Calculated properties

formula	symmetry	case	functional	remark	result
rutile SnO2	P42/mnm	F on O's site next to N on O's site	HSE06	F_O–N_O(+5) may not be converged; the host may rearrange around F_O–N_O(+5); N_O(+4) may not be converged; the host may rearrange around N_O(+4)	association energy (positive = bound) for F$_{\mathrm{O}}$[+] + N$_{\mathrm{O}}$[4+] ⇌ (F$_{\mathrm{O}}$-N$_{\mathrm{O}}$)[5+] -0.99 eV
β-Ga2O3	C2/m	In on Ga's site next to a vacancy of Ga	r2SCAN	In_Ga–v_Ga can rearrange into a lower defect; the host may rearrange around v_Ga(-2); v_Ga can rearrange into a lower defect	association energy (positive = bound) for In$_{\mathrm{Ga}}$[0] + V$_{\mathrm{Ga}}$[2−] ⇌ (In$_{\mathrm{Ga}}$-V$_{\mathrm{Ga}}$)[2−] 0.22 eV
monoclinic HfO$_{2}$	-	Lu dopant on a Hf site neighboring a Mg dopant on a Hf site	HSE06	the host may rearrange around Lu_Hf–Mg_Hf(0)	association energy (positive = bound) for neutral defects 0.83 eV
θ-Al2O3	C2/m	Ga on Al's site next to Si on Al's site	r2SCAN	-	association energy (positive = bound) for Ga$_{\mathrm{Al}}$[0] + Si$_{\mathrm{Al}}$[+] ⇌ (Ga$_{\mathrm{Al}}$-Si$_{\mathrm{Al}}$)[+] 0.03 eV; association energy (positive = bound) for Ga$_{\mathrm{Al}}$[0] + Si$_{\mathrm{Al}}$[−] ⇌ (Ga$_{\mathrm{Al}}$-Si$_{\mathrm{Al}}$)[−] 0.90 eV
monoclinic ZrO$_{2}$	-	Al dopant on a Zr site neighboring a Sr dopant on a Zr site	PBE0	-	association energy (positive = bound) for Al$_{\mathrm{Zr}}$[−] + Sr$_{\mathrm{Zr}}$[2−] ⇌ (Al$_{\mathrm{Zr}}$-Sr$_{\mathrm{Zr}}$)[3−] 0.24 eV
rutile GeO2	P42/mnm	Sb on Ge's site next to Sb on Ge's site	PBE0	-	association energy (positive = bound) for Sb$_{\mathrm{Ge}}$[+] + Sb$_{\mathrm{Ge}}$[+] ⇌ (Sb$_{\mathrm{Ge}}$-Sb$_{\mathrm{Ge}}$)[2+] -0.41 eV
α-quartz SiO$_{2}$	-	C dopant on an O site neighboring a Hf dopant on a Si site	HSE06	C_O–Hf_Si(-2) has rearranged away from the named sites	association energy (positive = bound) for n-type limit, E$_{F}$ = E$_{c}$ 1.28 eV
diamond cubic Si	Fd-3m	Al on Si's site next to interstitial Si	r2SCAN	Al_Si–Si_i(+1) has rearranged away from the named sites	association energy (positive = bound) for Al$_{\mathrm{Si}}$[−] + Si$_{\mathrm{i}}$[2+] ⇌ (Al$_{\mathrm{Si}}$-Si$_{\mathrm{i}}$)[+] 1.88 eV
zinc-blende CdTe	-	P dopant on a Te site neighboring the Cd vacancy	HSE06	the host may rearrange around P_Te–v_Cd(-1); P_Te–v_Cd can rearrange into a lower defect	association energy (positive = bound) for E$_{F}$ = E$_{v}$ + E$_{g}$/2 -0.13 eV
c-BN	-	N vacancy neighboring a H interstitial defect	PBE0	v_N–H_i(-1) can rearrange into a lower defect; v_N–H_i can rearrange into a lower defect; v_N can rearrange into a lower defect	association energy (positive = bound) for V$_{\mathrm{N}}$[0] + H$_{\mathrm{i}}$[−] ⇌ (V$_{\mathrm{N}}$-H$_{\mathrm{i}}$)[−] 4.15 eV
wurtzite AlN	P6$_{3}$mc	Li dopant on an Al site neighboring a Li dopant on an Al site	r2SCAN	the host may rearrange around Li_Al–Li_Al(0); Li_Al–Li_Al can rearrange into a lower defect	association energy (positive = bound) for Li$_{\mathrm{Al}}$[0] + Li$_{\mathrm{Al}}$[0] ⇌ (Li$_{\mathrm{Al}}$-Li$_{\mathrm{Al}}$)[0] 0.27 eV
diamond-cubic Ge	-	substitutional In neighboring substitutional S	HSE06	a level of In_Ge–S_Ge(-1) may be missing	association energy (positive = bound) for In$_{\mathrm{Ge}}$[−] + S$_{\mathrm{Ge}}$[0] ⇌ (In$_{\mathrm{Ge}}$-S$_{\mathrm{Ge}}$)[−] 0.78 eV